Computed values

nitrogen-containing Σ = 7 (321)[-111] symmetrical tilt boundary in face-centred cubic Cu, 1.05 solute atoms per nm² by DFT-PBEsol (remark: the same calculation in r2SCAN missed its lab check) -> E_seg at the most stable site (reference: most stable site in bulk Cu, negative = bound) -0.54 eV
Pt diffusion along the coincidence interface of Cu(111) with Ta-terminated WC-type TaN(0001), matched at 4:3 surface cells, rotated by 30°, TaN strained by -0.6% and -0.6% by RPBE (remark: the same calculation in r2SCAN missed its lab check; an idealized interface) -> ΔE_seg (reference: most stable solute site in bulk Cu, negative = segregation favored) -0.44 eV